DFT results

compound & case & theory & remark & Cl 2p3/2 binding energy shift relative to Cl bonded to Hf in gas-phase HfCl$_{4}$ [eV] \\
\hline
siloxane-terminated α-quartz SiO$_{2}$(0001) surface & Cl atom (bonded to Si of the surface) of the adsorbed product of the step HfCl4 → HfCl3* + Cl*, surface coverage 0.70 nm⁻² & HSE06 ΔSCF on r2SCAN+rVV10 geometries & not checked against measurements; the product may have lower forms & -0.50 \\